Computed values

Task: estimate the PBE+D3(BJ) result for In4Ga4SSe7 (space group P3m1) (+1.5% biaxial strain in the (0001) plane, other dimensions held).
Answer: energy relative to the unstrained cell 3.159 meV/atom and mean in-plane stress, positive in tension 1.397 GPa

Task: estimate the DFT (LDA) result for GeSi3O8 (space group C2/m).
Answer: mean electron mass 0.48 m_e

Task: estimate the DFT-PBEsol result for LaLuAl₂O₆ (space group P4/mmm) (at a pressure of 3 GPa).
Answer: volume 10.0 Å³/atom

Task: estimate the DFT-PBE result for SnZnO₂ (space group P4/mmm).
Answer: density of states within about 0.2 eV of the Fermi level 0.224 states/eV per atom and mean Fermi velocity 6.134 10⁵ m/s

Q: What does revPBE give for tantalum metal (space group Im3̄m)?
A: The density of states within about 0.2 eV of the Fermi level is 1.351 states/eV per atom, the mean Fermi velocity is 5.852 10⁵ m/s, the elastic constant C11 is 263.9 GPa and the elastic constant C12 is 164.8 GPa.
When Ta (Im-3m) is measured, the C11 is 261 GPa (bcc) and the C12 is 156 GPa (single crystal, 298 K).

Q: What does HSE06@PBE give for ordered MoTe₁.₇₅S₀.₂₅ (space group Cm)?
A: The calculated smallest direct gap is 1.240 eV.

Task: estimate the DFT-PBEsol result for a sheet of HgGaSe2 (remark: doubtful).
Answer: work function 5.90 eV

Q: What does DFT-PBEsol give for AlScTa2O8 (space group P2)?
A: The mean distance from the Al site to its 6 nearest neighbours is 1.944 Å.

Q: What does MACE-MPA-0+D3(BJ) (machine-learned potential) give for W₂Mo₂S₇Se (space group Pm) (-1% equibiaxial strain in (001))?
A: The energy relative to the unstrained cell is 3.817 meV/atom and the mean in-plane stress, positive in tension is -3.455 GPa.

Q: What does DFT-PBEsol give for Zn6SeTe5 (space group P3m1)?
A: The energy of formation is -0.43 eV/atom.

Q: What does DFT-r2SCAN give for Ti5Ga4 (space group P63/mcm) (+1% uniaxial strain along [0001])?
A: The mean transverse strain is -0.190 %.

Task: estimate the SevenNet-l3i5 (machine-learned potential) result for Ba₂ZrRuO₆ (space group P4/mmm).
Answer: volume 14.4 Å³/atom

Q: What does rigid-ion Morse (force field) give for MgZnSi₂O₆ (space group R3) (-1.2% uniaxial deformation along [112̄0])?
A: The volume is 9.1 Å³/atom.

Q: What does DFT-PBE give for Si3Ge2Sn (space group Imm2)?
A: The volume is 24.0 Å³/atom.

Q: What does SCAN give for Si₅C₃Ge₂ (space group P3m1)?
A: The density of states within about 0.2 eV of the Fermi level is 0.201 states/eV per atom.

Task: estimate the DFT (LDA) result for AlB5As6 (space group P-6m2).
Answer: volume 18.9 Å³/atom